DFT results

We ran DD-r²SCAN on interstitial Ir in 4H-SiC [P63mc] (net spin 1 μB at charge +2 and 0 μB at charge +1, in a metastable form at charge +2) (remark: one charge is never the lowest (negative U); such barriers missed their lab check, and real ones can be far lower) and found that its Marcus barrier for hole capture in charge state +1 is 0.00 eV. We ran harmonic transition-state theory on optB88-vdW//rev-vdW-DF2 on the dissociation of CHCHCHCHC* into CCHCHCHC* and H* on Si-terminated hexagonal MoSi2(10-11) (remark: the same calculation in rev-vdW-DF2 missed its lab check on barriers) and found that its 200 °C forward rate constant, log10(k/s⁻¹) is -4.8, its 300 °C forward rate constant, log10(k/s⁻¹) is -1.6, its 400 °C forward rate constant, log10(k/s⁻¹) is 0.7 and its log10 of the reverse rate constant in s⁻¹ at 300 °C, per site at unit coverages is -0.8. When the vacancy–yttrium complex (VAl–YAl) in wurtzite aluminum nitride [P63mc] (M_tot = 1 μ_B at q = -2, M_tot = 0 μ_B at q = -3, metastable state at q = -3) is calculated with hybrid DFT (HSE06) (remark: the carrier changes its orbital on the way; from an extrapolated curve; such barriers missed their lab check, and real ones can be far lower), the height of the crossing point above the initial-state minimum in the configuration coordinate diagram, hole capture at q = -3 is 1.05 eV. We ran ωB97X-D3(BJ) on gaseous W(OH)4 (name: tetrahydroxotungsten) and found that its stockholder (Hirshfeld) charge on W is 0.53 e and its Hirshfeld group charge of each hydroxido ligand is -0.13 e. We ran r²SCAN with semicore states on a Ga atom (bonded to 4 O at 1.84 to 1.90 Å) in a-In–Ga–Zn–O with cation ratio In:Ga:Zn = 1:3:6 (pristine, quenched model 2) (remark: such values missed their lab check; a learned potential made the glass) and found that its ⁷¹Ga QCC (C_Q) is 14.4 MHz. We ran rev-vdW-DF2 on the reaction RhO(Cp)* → RhO* + (Cp)* on Rh(111) (remark: this method puts whole depositions too far uphill) and found that its reaction energy with each species adsorbed separately is 0.07 eV. When the reaction SiCl4(g) → SiCl3* + Cl* (dissociative adsorption) at two neighbouring top atoms (bare Si and bare Si) on otherwise H-covered Si(111) (1.15 nm² cell) is calculated with rev-vdW-DF2//r²SCAN+rVV10 (remark: r2SCAN+rVV10 missed its lab check on barriers), the Ea from the adsorbed state is 0.26 eV, the transition-state energy relative to the separated reactants is -0.12 eV, the reverse reaction barrier is 2.57 eV and the overall barrier height, largest energy difference between any state and a later, higher one is 0.26 eV. When Se(SiMe3)2 adsorbed on α-cristobalite SiO2(101) with 4.9 single silanols per nm² (associative (non-dissociative) adsorption at 0.61 nm⁻²) is calculated with r²SCAN+rVV10, the d_min(H···Se) for O-H···Se hydrogen bonds donated by the surface is 2.29 Å and the largest change in Se-Si bond length on adsorption is 0.027 Å.